| formula | space group | system | functional | remark | isotropic hyperfine coupling constant of ¹⁷⁷Hf [MHz] | axial part (A∥ − A_iso)/2 of the ¹⁷⁷Hf hyperfine tensor [MHz] |
|---|---|---|---|---|---|---|
| monoclinic hafnium oxide | P2_1/c | Si atom occupying a Hf lattice site neighboring a Sr atom occupying a Hf lattice site, charge -1, spin 1/2, about C1 symmetry, nucleus: Hf with 7 O at 2.01 to 2.33 Å, 2.1 Å from the atom with the most spin | DD-PBE0 on HSE06 geometries | this charge is never the stable one; the isotropic part lacks core polarization | -10.8 | 0.64 |